Computed values

Calculations on silver aluminate (Pna2₁, no. 33) (+1.5% uniaxial strain along [010]) with DFT (PBEsol) yield a median of the optical transition energies of 6.950 eV, a strain energy E_s of 0.824 meV per atom and an applied uniaxial stress (σ > 0 for tension) of 1.441 GPa.
Calculations on Li₄SnSiS₆ (P1, no. 1) (+4.5% uniaxial strain along [100]) with DFT (PBEsol) yield a median of the optical transition energies of 6.147 eV, a strain energy E_s of 5.444 meV per atom and an applied uniaxial stress (σ > 0 for tension) of 2.019 GPa.
Calculations on tetragonal bismuth titanate (at 2.5 GPa) with r2SCAN meta-GGA yield a median of the optical transition energies of 6.107 eV.
Calculations on cubic potassium niobate with DFT (PBEsol) yield a median of the optical transition energies of 5.082 eV.
Calculations on aluminum tetraoxycarbide (Cmc2₁, no. 36) (-1% uniaxial strain along [100]) with r2SCAN meta-GGA yield a median of the optical transition energies of 9.808 eV, a strain energy E_s of 0.929 meV per atom and an applied uniaxial stress (σ > 0 for tension) of -2.326 GPa.
With r2SCAN meta-GGA, we obtain for Cd5S4Se (I4/m) (-1% uniaxial strain along [001]) a median of the optical transition energies of 4.883 eV, a strain energy E_s of 0.824 meV per atom and an applied uniaxial stress (σ > 0 for tension) of -1.110 GPa.
Calculations on chalcopyrite CdSnAs2 (I-42d) (+0.75% biaxial strain in the (110) plane) with mTASK yield a median of the optical transition energies of 3.799 eV.
With LAK, we obtain for bismuth niobate (C2/c, no. 15) (remark: doubtful: this method may have relaxed the cell to another structure than the given one) a median of the optical transition energies of 7.088 eV.
Calculations on silicon diselenide (Ibam, no. 72) (at 6 GPa) with TASK yield a median of the optical transition energies of 7.295 eV.
Calculations on NiAs-type barium oxide (P6₃/mmc, no. 194) with G0W0+BSE yield a median of the optical transition energies of 7.027 eV.
With DFT (PBEsol), we obtain for CdAs2 (I4122) a median of the optical transition energies of 2.802 eV.
Calculations on RaPtCl₆ (R3̄m, no. 166) (+1.5% biaxial strain in the (0001) plane) with DFT-LDA yield a median of the optical transition energies of 6.019 eV.